compound  system  functional  remark  result
aqueous-phase ligand substitution step [TiO(H$_3$PO$_4$)(H$_2$O)$_4$]²⁺ + H$_3$PO$_4$ ⇄ [Ti(H$_2$PO$_4$)(H$_3$PO$_4$)(OH)(H$_2$O)$_3$]²⁺ + H$_2$O  ligand, in any protonation state: phosphate  ωB97M-V/SMD//B3LYP-D4 with no outer waters  not checked against measurements, and ωB97M-V/SMD's mean absolute error on binding constants is 9.3 log units  decimal logarithm of the equilibrium constant K at 25 °C 4.1; standard molar Gibbs energy of reaction at 25 °C -23.6 kJ mol⁻¹
diffusion of the pair of substitutional Cl and a vacancy on Cu sites along the (112)[1-10] symmetric tilt grain boundary in θ-CuAl2  -  r2SCAN  not checked against measurements; a path might leave an antisite behind; a lower path may exist  ΔE$_m$ ([1-10]) 2.54 eV; ΔE$_m$ ([11-1]) 2.54 eV